DFT results

Within optPBE-vdW, a neutral Te-on-Cd antisite (next to 1 Se and 3 Te) in Cd3 Mg1 Se1 Te3 (space group P3m1) (32-atom cell, μ$_{i}$ = μ$_{i}$(pure element)) (remark: doubtful: it includes the strain energy of another functional's geometry) is found to have an energy of formation of 2.31 eV. In on the Sn site in Si1 Sn1 Te3 (space group P$\bar{1}$) (on 1 of 6 sublattice sites) was studied in mBEEF (remark: doubtful: it includes the strain energy of another functional's geometry), where its ΔE$_{sub}$ equals 0.11 eV.